Computed values

trigonal magnesium orthosilicate (Mg2SiO4) (space group P-3m1) by PBEsol → CBM effective mass 0.40 m₀
cubic MoBr6 (space group Im-3m) by LDA → CBM effective mass 1.01 m₀
Janus SnSSe (space group P3m1), -0.5% (0001) biaxial strain by PBE+D3(BJ) → CBM effective mass 0.33 m₀
tetragonal NaMn2InSe4 (space group I-42m) by optB88-vdW (remark: doubtful) → CBM effective mass 1.53 m₀
monoclinic ordered Ge0.25Si0.75O2 (space group C2), -0.75% (001) biaxial strain by PBE → CBM effective mass 0.61 m₀
monoclinic Ge2SiN4 (space group Cc), -3% (010) biaxial strain by optB86b-vdW → CBM effective mass 0.32 m₀
tetragonal WO3 (space group P4/ncc) by GLLB-SC (remark: doubtful) → CBM effective mass 0.42 m₀ [expt.: WO3 (P21/c): electron mass 0.9 m_e (298 K, approximate value)]
trigonal SrZn2P2 (space group P-3m1) by LDA → CBM effective mass 0.31 m₀
In2Al2P3As (space group Amm2), on the lattice of Ga2Al2P3As by PBEsol → CBM effective mass 0.29 m₀
tetragonal Sr2LuNbO6 (space group P4/mmm) by LDA (remark: doubtful: the gap is so narrow that the bands may be inverted) → CBM effective mass 0.43 m₀
orthorhombic K2CuAs (space group Cmcm) by PBE → CBM effective mass 0.27 m₀
tetragonal ordered Sc0.6In0.4N (space group I4/mmm) by r2SCAN+D3(BJ) → CBM effective mass 0.30 m₀
GaAlN2 (space group P3m1), +1% biaxial strain in the (0001) plane by GLLB-SC → CBM effective mass 0.25 m₀
monoclinic MgCdZn2O4 (space group Pm), biaxially strained by +1.6% in the (001) plane, cell otherwise fixed by LDA → CBM effective mass 0.13 m₀
monoclinic MgCd2ZnO4 (space group Pm) by RPBE → CBM effective mass 0.16 m₀
tetragonal Sr2TiSnO6 (space group P4/mmm) by LDA (remark: doubtful) → CBM effective mass 1.70 m₀
MgMnO3 (space group R-3) by PBEsol → CBM effective mass 4.54 m₀
trigonal Ca6Bi3Br2Cl (space group P31m) by LAK → CBM effective mass 0.25 m₀
ScGaN2 (space group R-3m) by PBE → CBM effective mass 0.51 m₀
cubic zinc sulphide, ε_[001] = +0.8%, uniaxial by PBE → CBM effective mass 0.17 m₀ [expt.: unstrained ZnS (zincblende, F-43m): electron mass 0.34 m_e (average mass at zone centre)]
Sr2ZrHfO6 (space group P4/mmm), at 4 GPa by revPBE → CBM effective mass 0.50 m₀
rhombohedral NaLiTaNbO6 (space group R3) by PBE (remark: doubtful) → CBM effective mass 3.01 m₀
monoclinic ordered Mg0.25Zn0.75O (space group Cc), biaxially strained by -3% in the (001) plane, cell otherwise fixed by LDA → CBM effective mass 0.24 m₀
orthorhombic ordered W0.5Mo0.5O3 (space group Pmc2_1), biaxially strained by +1.5% in the (001) plane, cell otherwise fixed by rev-vdW-DF2 → CBM effective mass 0.98 m₀
monoclinic ordered In0.25Ga0.75P (space group Cm), +1.2% (100) biaxial strain by GLLB-SC → CBM effective mass 0.15 m₀
tetragonal ordered CsCl0.5Br0.5 (space group P4/mmm), -1.5% (001) biaxial strain by PBEsol (remark: doubtful) → CBM effective mass 0.41 m₀
anhydrite (CaSO4) (space group Cmcm), +0.5% biaxial strain in the (100) plane by optB88-vdW → CBM effective mass 0.52 m₀
AgReO4 (space group I41/a) by r²SCAN → CBM effective mass 1.03 m₀
trigonal ordered Na0.5Li0.5S (space group P3m1) by PBEsol → CBM effective mass 0.49 m₀
orthorhombic GaB2N3 (space group Cmcm) by TPSS → CBM effective mass 0.52 m₀
orthorhombic Sr2HfTiO6 (space group Amm2) by rVV10 (remark: doubtful) → CBM effective mass 2.10 m₀
hexagonal InGaO3 (space group P6_3/mmc) by WC → CBM effective mass 0.17 m₀